- BN in F-43m, Mg on B's site next to interstitial H, charge +1, spin 1/2, about Cs symmetry, nucleus: N with 3 B at 1.50 to 1.52 Å and 1 Mg at 1.83 Å, 2.99 Å from the atom with the most spin, mean of 2 alike: HSE06 (remark: probably depends on the cell's size) p-projected spin magnetization within the atom's PAW sphere 0.039 electrons
- wurtzite AlN in P63mc, B on Al's site next to Y on Al's site, charge +1, spin 1/2, about Cs symmetry, nucleus: N with 1 B at 1.46 Å, 2 Al at 1.91 to 1.92 Å and 1 Y at 2.22 Å, 3.31 Å from the atom with the most spin: HSE06 p-projected spin magnetization within the atom's PAW sphere 0.014 electrons